Simulation summary

Q: What does r2SCAN+rVV10 give for LiNpCl6 (C2/m, monoclinic)?
A: The magnitude of ms(Np) with SOC is 1.98 Bohr magnetons.

Task: estimate the r2SCAN+U result for Zn2FeNpO6 (P-1, triclinic).
Answer: magnitude of ms(Fe) with SOC 3.40 Bohr magnetons, magnitude of ms(Np) with SOC 1.06 Bohr magnetons and net μ_spin (SOC) 4.94 μB per formula unit

Task: estimate the r2SCAN+U+rVV10 result for Cs2PbCrCl6 (I4/m, tetragonal).
Answer: magnitude of ms(Cr) with SOC 3.44 Bohr magnetons

Task: estimate the r2SCAN meta-GGA result for Na3Y3PaS8 (R-3m, rhombohedral).
Answer: magnitude of ms(Pa) with SOC 0.81 Bohr magnetons and net μ_spin (SOC) 0.93 μB per formula unit

Q: What does r2SCAN+rVV10 give for C10H10Cl6N2Os (Ibam, orthorhombic)?
A: The magnitude of ms(Os) with SOC is 1.10 Bohr magnetons.

Q: What does r2SCAN+rVV10 give for FrAmCl3 (I4/mcm, tetragonal)?
A: The magnitude of ms(Am) with SOC is 6.33 Bohr magnetons and the net μ_spin (SOC) is 6.86 μB per formula unit.

Task: estimate the r2SCAN meta-GGA result for RbTlRhF6 (P312, trigonal).
Answer: magnitude of ms(Rh) with SOC 0.36 Bohr magnetons

Task: estimate the r2SCAN meta-GGA result for V6PtGa5 (Immm, orthorhombic).
Answer: magnitude of ms(V) with SOC 1.61 Bohr magnetons

Q: What does r2SCAN meta-GGA give for La2MnPt3Sb4 (P-4m2, tetragonal)?
A: The magnitude of ms(Mn) with SOC is 3.92 Bohr magnetons.

Q: What does r2SCAN meta-GGA give for TiCoPdSn (F-43m, cubic)?
A: The magnitude of ms(Co) with SOC is 1.64 Bohr magnetons.

Q: What does r2SCAN+U+rVV10 give for Cs2TlCrI6 (Fm-3m, cubic)?
A: The magnitude of ms(Cr) with SOC is 3.30 Bohr magnetons.

Task: estimate the r2SCAN+rVV10 result for Na2BaPuBr8 (P2/m, monoclinic).
Answer: magnitude of ms(Pu) with SOC 3.83 Bohr magnetons and net μ_spin (SOC) 3.88 μB per formula unit

Q: What does r2SCAN meta-GGA give for NbNiRuPt (Pmmm, orthorhombic)?
A: The magnitude of ms(Ni) with SOC is 0.50 Bohr magnetons, the magnitude of ms(Ru) with SOC is 0.28 Bohr magnetons and the net μ_spin (SOC) is 0.70 μB per formula unit.

Q: What does r2SCAN+U give for Sr2UAmO6 (P21/c, monoclinic)?
A: The magnitude of ms(U) with SOC is 0.89 Bohr magnetons, the magnitude of ms(Am) with SOC is 5.18 Bohr magnetons and the net μ_spin (SOC) is 6.78 μB per formula unit.

Task: estimate the r2SCAN meta-GGA result for La2RhIr3P4 (P-4m2, tetragonal).
Answer: magnitude of ms(Rh) with SOC 0.11 Bohr magnetons and net μ_spin (SOC) 0.19 μB per formula unit

Q: What does r2SCAN meta-GGA give for CuCrHfS4 (P21/m, monoclinic)?
A: The magnitude of ms(Cr) with SOC is 2.77 Bohr magnetons and the net μ_spin (SOC) is 2.90 μB per formula unit.